Calculated properties

monoclinic Nb$_{8}$Co$_{4}$SnSb$_{3}$ [Cm], (100)-plane biaxial strain: -3.6%, cell clamped out of plane
functional: PBEsol
D(E) averaged from about 0.4 eV below to about 0.4 eV above E$_{F}$: 0.888 states/eV per atom
strain energy per atom: 54.34 meV atom⁻¹
mean in-plane stress σ$_{∥}$ (positive = tensile): -15.36 GPa

orthorhombic ZrCoNi [Cmcm], cell parameters taken from TaCoNi
functional: r2SCAN
elastic-constant Debye temperature T$_{D}$: 405.3 K

tetragonal K$_{2}$TeBrCl$_{5}$ [I4mm], uniaxial strain ∥ [100]: +1.2%
functional: r2SCAN
c-axis length: 10.35 Å
ρ: 2.809 g/cc
average nearest-neighbor distance: 2.797 Å
shortest Br nearest-neighbour distance: 2.691 Å
maximum first-shell bond length around bromine: 2.691 Å
mean transverse strain ε$_{trans}$: -0.327 %

C6H6N2O2 [Pna21], at 2 GPa
functional: DSH
calculated bandgap energy: 5.33 eV

ScAuGa [P-62m]
functional: LDA
remark: doubtful: it includes the strain energy of another functional's geometry
E − E(P-6m2): -21.00 meV atom⁻¹

orthorhombic VMoN$_{2}$ [Pmm2]
functional: PBEsol
D(E) averaged from about 0.2 eV below to about 0.2 eV above E$_{F}$: 0.465 states/eV per atom
average Fermi velocity: 3.985 10⁵ m/s

orthorhombic In$_{2}$Al$_{3}$As$_{3}$Bi$_{2}$ [Imm2]
functional: PET-MAD-S 1.6 (machine-learned potential)
Hill shear modulus: 26.28 GPa
Young's modulus (Voigt–Reuss–Hill average): 67.75 GPa
Poisson's ratio (Hill): 0.289
longitudinal sound velocity v$_{l}$ (polycrystalline): 3.996 km s⁻¹
transverse sound velocity v$_{t}$ of the polycrystalline aggregate: 2.176 km s⁻¹
elastic-constant Debye temperature T$_{D}$: 236.5 K

tetragonal ErSb$_{2}$O$_{4}$Cl [P4/mmm]
functional: revPBE0
highest spin moment of any atom: 2.967 Bohr magnetons